D03 AlFe₃ by DFT-HSE06 => net magnetization 2.12 μB/atom [observed: saturation moment per atom = 1.3 μB]
AlCo₂Ge₂ [P3̄m1], +1% biaxial strain parallel to (0001) by DFT-r2SCAN => out-of-plane strain normal to (0001) -0.543 %
AlB₂N₃ [Cm], uniaxial [100] strain of -3% by DFT-HSE06 => calculated minimum vertical band gap 4.720 eV
FeLaF₆ [Fm3̄m] by PET-OMat-S (machine-learned potential) => Hill-averaged shear modulus GH 27.83 GPa, E_VRH 74.19 GPa, elastic modulus C11 186.3 GPa, elastic modulus C12 17.85 GPa, elastic modulus C44 10.26 GPa, Poisson's ratio (Hill) 0.333
NbTaTi₂C₄ [Pmm2] by DFT-PBEsol => formation enthalpy -0.83 eV per atom
PbCoRuO₆ [P312] by DFT-PBEsol => elastic modulus C13 49.08 GPa, elastic modulus C33 77.64 GPa, elastic modulus C44 48.99 GPa, maximum local spin moment 0.543 Bohr magnetons, Poisson's ratio (Hill) 0.260, longitudinal wave velocity of the polycrystalline aggregate 4.730 km s⁻¹
AlCuAu₄ [Cmmm] by DFT-r2SCAN => volume 16.0 Å³/atom
CoIrTa [P6₃/mmc] by DFT-PBEsol => mean density of states in a window of roughly ±0.2 eV centred on EF 0.726 states/eV per atom, Hill-averaged shear modulus GH 134.0 GPa, E_VRH 350.4 GPa, elastic modulus C11 511.7 GPa, elastic modulus C12 252.4 GPa, elastic modulus C13 157.9 GPa